Simulation summary

ZnCrZr2 (P4/mmm), (110) facet, 6.9 Å film; r2SCAN+rVV10; density of states within about 0.2 eV of the Fermi level: 0.784 states/eV per atom; spin polarisation near the Fermi level: -48.20 %; largest spin moment on one atom: 3.447 μB
TaHf2S5Te (P3m1), point defect P(S) (site 4 of 5), 1 in 20; rev-vdW-DF2; density of states within about 0.4 eV of the Fermi level: 0.380 states/eV per atom
TiSn2Se6 (P-31m); HSE06; calculated band gap: 0.00 eV
RuCu3S4 (I-42m); PBEsol; density of states within about 0.4 eV of the Fermi level: 0.473 states/eV per atom
Ga2Ge2O7 (P21/c); MACE-MPA-0 (machine-learned potential); volume: 12.4 Å³ per atom
zinc-blende BP (F-43m), Cr substituting for B, 1 in 27; LDA; net spin moment of the cell: 1 μB; largest spin moment on one atom: 1.230 μB
Pt2HfS6 (R-3), 2D sheet, 2 layers; optB88-vdW; ionization potential: 6.30 eV
ordered ReS1.5Te0.5 (P-1), point defect I(S) (site 2 of 3), 1 in 18; HSE06+D3(BJ) (remark: doubtful); calculated widest gap near the Fermi level: 0.795 eV